compound; space group; case; method; result
tetragonal Cr2SrP2; #139; La incorporated on the Sr sublattice, 1 in 5; DFT-PBEsol; "cell parameter a 3.722 Å; unit-cell edge length c 12.21 Å; average distance from the dopant site to its 8 nearest neighbors 3.106 Å; volumetric strain based on volume per atom -0.842 %"
Zr4GaSi; -; (101) film, about 8 Å thick (on the ordered crystal's own axes); DFT-PBEsol; "cell parameter a 6.584 Å; cell parameter along the b axis 8.473 Å; average nearest-neighbor distance 2.734 Å; thickness between the outermost atoms 6.694 Å"
monoclinic Mo3Ge4Si2; #12; Ga incorporated on the Ge sublattice (next to 3 Ge, 5 Mo and 2 Si), 1 in 12; DFT-r2SCAN; "cell parameter a 8.724 Å; cell parameter along the b axis 3.272 Å; unit-cell edge length c 9.846 Å; average distance from the dopant site to its 10 nearest neighbors 2.701 Å; volumetric strain based on volume per atom 0.005 %"
Y2Hf2N3; C2/m; -; DFT-r2SCAN; "cell parameter a 11.47 Å; cell parameter along the b axis 3.369 Å; unit-cell edge length c 5.708 Å"